Calculated properties

compound & case & theory & remark & result \\
\hline
wurtzite-type AlN with calcium substituted on 25% and germanium on 25% of the cation sites & stress-free, Al$_{24}$Ca$_{12}$Ge$_{12}$N$_{48}$ SQS supercell, one configuration & r²SCAN & the same calculation in HSE06 missed its lab check & computed VBM–CBM gap (counting any defect levels) 1.59 eV \\
reduced-density amorphous InGaZnO$_4$ (ρ = 5.53 g cm⁻³) & In atom (neighbours O at 2.14, 2.16, 2.20, 2.25 and 2.45 Å; H at 1.80 Å; nearest metal Ga at 3.10 Å; 1.8 Å from the defect) at an O vacancy holding one H (charge -1; as H on metal; the missing O was bonded to 2 In and 1 Zn; nearest metals In at 2.0 Å, In at 2.1 Å, Zn at 2.7 Å, Zn at 3.5 Å and In at 3.6 Å) & LAK on r2SCAN geometries & such values missed their lab check, which had only other elements; a learned potential made the glass; it may ionize in a larger cell; metals trap two of the electrons, and in HSE06 such forms are almost never as stable as charge +1 & quadrupole coupling constant C_Q of ¹¹⁵In -234 MHz; EFG asymmetry parameter η 0.58 \\
clean Si(001)-2×1 with its outermost two layers replaced by Ge & reaction GeH4(g) → GeH3* + H* (dissociative adsorption) at the two atoms of one dimer (bare Ge and bare Ge), in-plane supercell area 2.36 nm² & rev-vdW-DF2//r2SCAN+rVV10 & not checked against measurements & adsorption energy prior to reaction, negative for binding -0.30 eV; reaction energy relative to the separated reactants -1.31 eV \\
amorphous Al2O3 with 7.2 OH per nm² & reaction O-H* + AlMe2(OiPr) → O-AlMe(OiPr)* + CH4 (AlMe2(OiPr) = isopropoxodimethylaluminium), 1.11 nm² cell & ωB97M-V//r2SCAN+rVV10 & r2SCAN+rVV10 missed its lab check on barriers; includes a surface proton's move; one patch of a glass that a learned potential made; the slab has a lower form & energy barrier with respect to the adsorbed state 1.00 eV \\